Calculated properties

| crystal | system | method | remark | result |
|---|---|---|---|---|
| 4H-silicon carbide | Al–F defect pair (Al(Si)–F(i)), 4H polytype, charge 0, on the Si site with 4 C at 1.88 to 1.89 Å, atom: F with 1 C at 1.46 Å and 1 Al at 1.72 Å, part of the defect | PBEsol ΔSCF on r2SCAN geometries | such values missed their lab check, which had only other elements | F 1s core-level shift with respect to F_C in the +1 charge state -0.34 eV |
| bare Ta(110) | F atom (bonded to 3 Ta of the surface; one of 2 alike) of reacted MoF6 (split into F4Mo (on Ta) and 2 × F (on Ta)), coverage 0.81 per nm² | RPBE ΔSCF on r2SCAN+rVV10 geometries | not checked against measurements; other products may be lower | ΔBE(F 1s) vs. F bonded to Mo in MoF6(g) (adsorbate-free surface work function Φ added) -2.98 eV |
| bare (010) β-Ga2O3 | F atom (in F4Mo; bonded to Mo; F-Mo 1.82 Å) of reacted MoF6 (split into F4Mo (on Ga and O) and 2 × F (on Ga)), coverage 0.73 per nm² | PBEsol ΔSCF on r2SCAN+rVV10 geometries | not checked against measurements; the surface is metastable, as it has a lower form; other products may be lower; less sure, as electrons probably drifted into a level that the hole pulls down | ΔBE(F 1s) vs. F bonded to Mo in MoF6(g) -1.64 eV |